Within rev-vdW-DF2//r²SCAN+rVV10, the reaction O-Ti(OtBu)3* + H2O → O-Ti(OH)(OtBu)2* + tBuOH (co-reactant's ligand exchange; following O-H* + Ti(OtBu)4 → O-Ti(OtBu)3* + tBuOH; the grafted Ti is bonded to one O of the surface) on α-cristobalite SiO2(101) with a single-silanol density of 4.9 nm⁻² (A_cell = 1.63 nm²) (remark: r2SCAN+rVV10 missed its lab check on barriers; a higher saddle may lie on the way) is found to have an activation energy from the adsorbed state of 0.59 eV, an E(TS) − E(separated reactants) of -0.12 eV, an activation barrier for the reverse reaction, starting from the adsorbed products of 0.16 eV and an overall ΔE‡ including the desorption step (greatest rise from any state to any that follows it) of 0.97 eV.
The etch step *OH + *OH → *O + H2O(g) (H2O forming from OH and a neighbouring OH; once the site has reacted with 2 HBr) on clean NiO(100) (1.38 nm² slab cell) was studied in RPBE//r²SCAN+rVV10 (remark: not checked against measurements; no Hubbard U; the initial surface may have a lower form), where its energy barrier equals 0.83 eV and its reverse activation barrier relative to the adsorbed products equals 0.12 eV.
Within HSE06-D3(BJ)//r²SCAN+rVV10, the etch step (*Ge)(*Si)SiH2 → the surface without it + SiH2(g) (SiH2 leaving; once the site has reacted with 1 H2) on (2×1) Si0.5Ge0.5(100) with one hydrogen atom chemisorbed on each atom of the surface dimers (at the Si that starts bonded to H at 1.49, H at 1.49, Si at 2.35 and Ge at 2.39 Å, whose 2.39 Å bond breaks, whose 2.35 Å bond breaks, 1.22 nm² cell) (remark: r2SCAN+rVV10 missed its lab check on barriers; no saddle was found; one random arrangement of the alloy) is found to have a reaction barrier of 4.92 eV.
Within RPBE//r²SCAN+rVV10, the etch step (*Si)SiCl3 + H2O(g) → *SiH + SiCl3(OH)(g) (H2O breaking the last Si-Si back bond; once the site has reacted with 2 Cl2) on Si(100)-(2×1), with one Cl on each dimer atom (1.18 nm² cell) (remark: r2SCAN+rVV10 missed its lab check on barriers; includes the strain of a crowded layer; the saddle covers only part of the step; the saddle may be that of another motion) is found to have an activation energy from the adsorbed state of 0.29 eV, a ΔE‡ measured from the separated reactants of 0.77 eV and an effective activation energy Ea,eff (largest rise from any state to any subsequent state, desorption included) of 0.77 eV.
Within HSE06-D3(BJ)//r²SCAN+rVV10, the reaction Ga-N-H* + AlMe3 → Ga-N-AlMe2* + CH4 (next cycle's ligand exchange; following N-H* + GaMe3 → N-GaMe2* + CH4 and then N-GaMe2* + NH3 → N-GaMe(NH2)* + CH4 and then N-GaMe(NH2)* + NH3 → N-Ga(NH2)2* + CH4; the grafted Ga is bonded to one N and one NH2 of the surface) on β-phase Si3N4(0001) at coverages of 6.0 NH2 nm⁻² and 6.0 NH nm⁻² (A_cell = 1.50 nm²) (remark: r2SCAN+rVV10 missed its lab check on barriers) is found to have an activation energy from the adsorbed state of 1.57 eV, an E(TS) − E(separated reactants) of -0.32 eV and an activation barrier for the reverse reaction, starting from the adsorbed products of 1.11 eV.
The reaction GeH4(g) → GeH3* + H* (dissociative adsorption; GeH3 goes to the B atom and H to the Ge atom) at the two atoms of one dimer (bare Ge and bare B) on clean Ge(001)-(2×1) (in-plane supercell area 2.56 nm²) was studied in rev-vdW-DF2//r²SCAN+rVV10 (remark: r2SCAN+rVV10 missed its lab check on barriers; a barrierless path may exist; one fragment hasn't reached its own site; the saddle may be that of another motion), where its activation energy from the adsorbed state equals 0.18 eV, its apparent barrier referenced to separated reactants equals -0.12 eV and its overall activation energy, largest rise from any state to a later one equals 0.18 eV.
Within r²SCAN+rVV10, the reaction TiCl4 → TiCl3* + Cl* (dissociative adsorption) on W(110), with half a layer of O in threefold hollows (2×1) (1.13 nm² cell) (remark: this method missed its lab check on barriers; no saddle was found) is found to have an activation energy from the start of the reaction path of 0.00 eV.
Within RPBE//r²SCAN+rVV10, the reaction SiH2Cl2(g) → SiHCl2* + H* (dissociative adsorption; SiHCl2 goes to the Sn atom and H to the Ge atom) at the two atoms of one dimer (bare Ge and bare Sn) on otherwise H-passivated Ge(001)-2×1 surface (in-plane supercell area 2.56 nm²) (remark: r2SCAN+rVV10 missed its lab check on barriers; one fragment hasn't reached its own site; the saddle may be that of another motion) is found to have a reaction barrier starting from an intermediate, E_act of 0.67 eV, an apparent barrier referenced to separated reactants of 0.80 eV and an overall activation energy, largest rise from any state to a later one of 0.80 eV.
The etch step (*Ge)2(*GeH)Ge(OH) + HF(g) + HF(g) → (*Ge)2(*GeH)GeF + HF(g) + H2O(g) (HF replacing OH, with a second HF as the proton's relay) on germanium (100)-(2×1) surface whose dimers each carry one OH and one H, with OH always on the same side of the row (reactive Ge, pre-reaction bond lengths O 1.80, Ge 2.44, Ge 2.45, Ge 2.52 Å, 1.80 Å bond broken, 1.28 nm² supercell) was studied in HSE06-D3(BJ)//r²SCAN+rVV10 with a ωB97M-V cluster correction (remark: r2SCAN+rVV10 missed its lab check on barriers), where its activation energy from the adsorbed state equals 0.66 eV, its ΔE‡ measured from the separated reactants equals -0.87 eV, its Ea,rev (from adsorbed products) equals 0.34 eV and its effective activation energy Ea,eff (largest rise from any state to any subsequent state, desorption included) equals 1.27 eV.
The reaction O-H* + Ti(OiPr)4 → O-Ti(OiPr)3* + iPrOH (first ligand exchange) on chlorine-treated α-Al2O3(0001) carrying 5.1 terminal Cl/nm² and 5.1 bridging OH/nm² (in-plane supercell area 1.37 nm²) was studied in RPBE//r²SCAN+rVV10 (remark: r2SCAN+rVV10 missed its lab check on barriers; a higher saddle may lie on the way; a lower path may exist; the saddle covers only a later part of the step), where its reaction barrier starting from an intermediate, E_act equals 5.78 eV and its apparent barrier referenced to separated reactants equals 5.18 eV.
The etch step (*N)(*O)2Si(NH2) + H2O(g) → (*N)(*O)Si(NH2)(OH) + *OH (H2O breaking the Si-O back bond) on a-Si2N2O (1.7 NH2 nm⁻², 3.4 OH nm⁻², 3.4 NH nm⁻²) (Si site with initial bond lengths Si-O 1.63, 1.64 Å and Si-N 1.71, 1.72 Å, breaking the 1.63 Å bond, 1.18 nm² cell) was studied in rev-vdW-DF2//r²SCAN+rVV10 (remark: r2SCAN+rVV10 missed its lab check on barriers; a higher saddle may lie on the way; its edge-sharing tetrahedra may be unusually reactive; one patch of a glass that a learned potential made; one site of one small amorphous model; the surface is metastable, as it has a lower form), where its activation energy from the adsorbed state equals 1.50 eV, its ΔE‡ measured from the separated reactants equals 0.65 eV and its back-reaction barrier equals 0.37 eV.
The reaction MeOH → OMe* + H* (dissociative adsorption) on clean InAs(110) (in-plane supercell area 1.57 nm²) was studied in ωB97M-V//r²SCAN+rVV10 (remark: r2SCAN+rVV10 missed its lab check on barriers), where its activation energy from the adsorbed state equals 1.75 eV, its apparent barrier referenced to separated reactants equals 0.83 eV and its reverse barrier height Eb,rev equals 0.61 eV.
The ligand transfer F* + AlCl2(CH3) → Cl* + AlFCl(CH3), which hands Cl to a top Sn atom (originally bonded to 6 F) on SnF4(001) (1.65 nm² cell) was studied in r²SCAN+rVV10 (remark: this method missed its lab check on barriers; a higher saddle may lie on the way), where its activation energy from the adsorbed state equals 0.30 eV, its energy of the TS referenced to the separated reactants equals -1.02 eV, its reverse activation barrier relative to the adsorbed products equals 0.70 eV and its Ea,overall (largest rise from any state to a later one, incl. desorption) equals 1.18 eV.
Within r²SCAN+rVV10, the reaction AlCH3(g) + H* → AlH(CH3)* (insertion in a surface bond) at a surface In atom on InN(0001) with adsorbed H (H coverage of 3/4 monolayer, surface supercell of 1.30 nm²) (remark: not checked against measurements; a carrier lies partly on the slab's underside) is found to have an activation energy from the adsorbed state of 0.58 eV, an apparent barrier referenced to separated reactants of -2.18 eV and a reverse barrier height Eb,rev of 0.52 eV.
Within HSE06-D3(BJ)//r²SCAN+rVV10, the ligand transfer F* + AlCl(CH3)2 → Cl* + AlF(CH3)2, which hands Cl to a top Zr atom (originally bonded to 5 F and 3 O; already with 1 Cl in place of as many F) on fluorinated m-ZrO2(-111) with 18.0 F/nm² (1.33 nm² slab cell) (remark: r2SCAN+rVV10 missed its lab check on barriers; a lower path may exist; the starting surface has a lower form; the surface is metastable, as it has a lower form) is found to have an activation energy from the adsorbed state of 0.94 eV, an energy of the TS referenced to the separated reactants of -0.71 eV and a reverse activation barrier relative to the adsorbed products of 0.29 eV.
The reaction H2(g) + CH3* → H* + CH4(g) (exchange with a surface group; the molecule's H atom bonds to the surface group's C atom, and the rest of the molecule stays on the surface) at a surface In atom on otherwise uncovered (110) surface of InP (next to an H-covered P atom, in-plane cell area 1.47 nm²) was studied in HSE06-D3(BJ)//r²SCAN+rVV10 (remark: not checked against measurements), where its activation energy from the adsorbed state equals 1.31 eV, its apparent barrier referenced to separated reactants equals 1.18 eV, its Ea,rev (from adsorbed products) equals 1.53 eV and its Ea,overall incl. desorption (largest energy increase from any state to a later one) equals 1.31 eV.
Within RPBE//r²SCAN+rVV10, the etch step *NbOF + *F → NbOF2(g) (the Nb is an adatom, and takes F from the terrace) on F-covered Nb(110) (7.3 F atoms per nm² on the terrace) (1.23 nm² slab cell) (remark: not checked against measurements; a higher saddle may lie on the way; a structure isn't fully relaxed; its electronic state is in doubt) is found to have an energy barrier of 0.25 eV.
The reaction In-O + NH3 → In-NH2 + H-O of one molecule with one In-O bond in amorphous In2O3 network (for a single typical 2.15 Å bond, target In 5-fold coordinated by O, leaving O 4-fold by In at 99°, 102° and 107° to the bond) was studied in r²SCAN+rVV10 (remark: barely checked against measurements; a learned potential made the glass; other bonds change too; probably about 0.2 eV too low, to judge by coupled cluster on molecules; the search is unsure in glasses with a metal; includes the molecule's move from another atom, where it may react more easily; next to no barrier is left with zero-point energy; the attacked bond doesn't fully break), where its ΔE‡ relative to the molecule's lowest minimum beside the bond equals 0.02 eV.
The reaction Si-C + HBr → Si-Br + H-C of one molecule with one Si-C bond in hybrid organosilica glass (SiCOH) with CH2 substituted for one in four bridging oxygens (simulation cell Si32C16O48H32) (at the bond with the lowest TS energy found) was studied in rev-vdW-DF2 on r²SCAN+rVV10 geometries (remark: barely checked against measurements; the glass is a bond-switching model; probably about 0.2 eV too low, to judge by coupled cluster on molecules), where its ΔE‡ relative to the molecule's lowest minimum beside the bond equals 1.39 eV.
Within r²SCAN+rVV10, the reaction H2 → H* + H* (dissociative adsorption) on bare Au(111) surface (in-plane supercell area 1.16 nm²) (remark: this method missed its lab check on barriers) is found to have an activation energy from the adsorbed state of 0.84 eV, an apparent barrier referenced to separated reactants of 0.79 eV, a reverse barrier height Eb,rev of 0.64 eV and an overall activation energy, largest rise from any state to a later one of 0.84 eV.
Within HSE06-D3(BJ)//r²SCAN+rVV10 with a ωB97M-V cluster correction, the etch step (*C)SiF3 + HF(g) + H2O(g) → *CH + H2O(g) + SiF4(g) (HF breaking the last Si-C back bond, with H2O as the proton's relay; once the site has reacted with 2 HF) on 4H-SiC(0001) with a single hydrogen atom chemisorbed on each first-layer Si atom (A_cell = 0.98 nm²) (remark: r2SCAN+rVV10 missed its lab check on barriers; a barrierless path may exist; a higher saddle may lie on the way; a lower path may exist; on the hexagonally stacked one of this polytype's two terraces; the saddle covers only a later part of the step) is found to have an activation energy from the adsorbed state of 1.52 eV and a ΔE‡ measured from the separated reactants of 0.85 eV.
Within r²SCAN+rVV10, the etch step SOCl2(g) → Cl (on 2 Hf) + SOCl (on 2 Hf and 1 O), with the surface's Hf-O parted (SOCl2 breaking its S-Cl bond) on bare monoclinic HfO2(001) (1.06 nm² cell) (remark: not checked against measurements; no saddle was found; the barrier from the intact adsorbed state is unknown; the surface is metastable, as it has a lower form) is found to have an activation energy from the initial state of 0.00 eV.
The etch step SOCl2(g) → Cl (on 4 Sr) + SOCl (on 1 O and 3 Sr), with the surface's Ti-O, Sr-O, Sr-O and Sr-O parted (SOCl2 breaking its S-Cl bond) on bare (001) face of tetragonal-phase SrTiO3, terminated by a SrO plane (1.21 nm² slab cell) was studied in HSE06-D3(BJ)//r²SCAN+rVV10 (remark: not checked against measurements; a higher saddle may lie on the way; a lower path may exist; the path starts from an adduct; the saddle covers only a later part of the step; the saddle may be that of another motion), where its activation energy from the initial state equals 0.14 eV, its energy of the TS referenced to the separated reactants equals -4.29 eV and its overall energy barrier (largest energy rise from any state to any later state) equals 0.14 eV.
Within RPBE//r²SCAN+rVV10, the ligand transfer Cl* + Htfac → tfac* + HCl (tfac = trifluoroacetylacetonate), which hands tfac to a top Cu atom (originally bonded to 3 Cl) on (110) CuCl (1.60 nm² slab cell) (remark: r2SCAN+rVV10 missed its lab check on barriers; no saddle was found; the whole slab distorted, so it may not be the real surface) is found to have an activation energy from the adsorbed state of 1.43 eV.